r²SCAN run on MnCoB [Fmmm, no. 69] finished: density = 7.58 g/cm³, energy above competing phases = 152 meV/atom, cohesive energy = 4.94 eV/atom, states at Fermi level = 0.35 per eV per atom
r2SCAN+rVV10 run on Cu4SnO4 [Immm] finished: density = 6.24 g/cm³, energy above competing phases = 123 meV/atom, cohesive energy = 4.37 eV/atom
r2SCAN+U run on Fe11Ti4O24 [Cc, no. 9] finished: density = 4.65 g/cm³, energy above competing phases = 61 meV/atom
r²SCAN run on VCoP [Pnma, no. 62] finished: density = 6.85 g/cm³, energy above competing phases = -151 meV/atom, cohesive energy = 5.10 eV/atom, states at Fermi level = 0.07 per eV per atom
r2SCAN+rVV10 run on orthorhombic GeS finished: density = 4.12 g/cm³, cohesive energy = 3.85 eV/atom [observed: density 4.24 g/cm³ (orthorhombic, single crystal, calculated from X-ray cell), cohesive energy 715 kJ/mol, or 3.71 eV per atom (heats of formation)]
r²SCAN run on Hf2CdB3 [P-3m1, no. 164] finished: density = 10.89 g/cm³, energy above competing phases = 4 meV/atom, cohesive energy = 6.21 eV/atom, states at Fermi level = 0.15 per eV per atom
r²SCAN run on ZrFeP [P-62m, no. 189] finished: density = 6.80 g/cm³, energy above competing phases = 22 meV/atom, cohesive energy = 5.60 eV/atom, states at Fermi level = 0.33 per eV per atom
r²SCAN run on Ag2HfO3 [P63, no. 173] finished: density = 8.17 g/cm³, energy above competing phases = 31 meV/atom, cohesive energy = 5.38 eV/atom
r2SCAN+rVV10 run on YbYI5 [R3m] finished: density = 5.03 g/cm³, energy above competing phases = 259 meV/atom, cohesive energy = 3.39 eV/atom
r2SCAN+U+rVV10 run on CoSn2O2F3 [P21/c, no. 14] finished: density = 5.34 g/cm³, energy above competing phases = 48 meV/atom
r²SCAN run on Mg2Ga2O3 [Cm, no. 8] finished: density = 4.23 g/cm³, energy above competing phases = 267 meV/atom, cohesive energy = 4.46 eV/atom, states at Fermi level = 0.05 per eV per atom
r2SCAN+rVV10 run on NiGa2Nb8Te8 [I222, no. 23] finished: density = 6.99 g/cm³, energy above competing phases = 25 meV/atom, cohesive energy = 4.99 eV/atom, states at Fermi level = 0.54 per eV per atom